{"formula": "Sn2CuAu2Co", "sg": "Immm, no. 71", "case": "+0.75% uniaxial strain along [100]", "xc": "HSE06", "remark": "not the ground state", "net spin moment [μB/atom]": 0.32}
{"formula": "HfNiRhIn", "sg": "F-43m", "case": "on the lattice of HfRuRhIn", "xc": "HSE06", "net spin moment [μB/atom]": 0.11}
{"formula": "ZrVI6", "sg": "P-31m", "xc": "rVV10", "remark": "not the ground state", "net spin moment [μB/atom]": 0.37}
{"formula": "Cu2NiFe", "sg": "I-4m2, no. 119", "xc": "r2SCAN+SOC", "net spin moment [μB/atom]": 0.96}
{"formula": "SnNiF6", "sg": "R-3, no. 148", "case": "-3% uniaxial strain along [0001]", "xc": "LDA", "net spin moment [μB/atom]": 0.25}
{"formula": "ZnPtCoZr", "sg": "F-43m, no. 216", "xc": "PBEsol+SOC", "net spin moment [μB/atom]": 0.24}
{"formula": "SrCuO6I", "sg": "P312", "case": "-0.75% uniaxial strain along [1-100]", "xc": "HISS", "net spin moment [μB/atom]": 0.22}
{"formula": "Ni2SiO4", "sg": "Fd-3m, no. 227", "case": "+3% biaxial strain in the (111) plane, other dimensions held", "xc": "HSE06", "net spin moment [μB/atom]": 0.57}